Calculated properties

r2SCAN+rVV10 gives Zn₂ZrTiO₆ (space group R3, no. 146) a harmonic average of the effective mass of holes over crystal directions of 2.651 m_e. N12-SX predicts that Mg₂AlNbO₆ (space group Fm3̄m, no. 225) (remark: doubtful) has a harmonic average of the effective mass of holes over crystal directions of 1.369 m_e. TASK gives Ba2HgAsSb (space group P21/m) a harmonic average of the effective mass of holes over crystal directions of 0.184 m_e. DFT (LDA) predicts that InHgF₃ (space group Pm3̄m, no. 221) (remark: doubtful) has a harmonic average of the effective mass of holes over crystal directions of 0.766 m_e.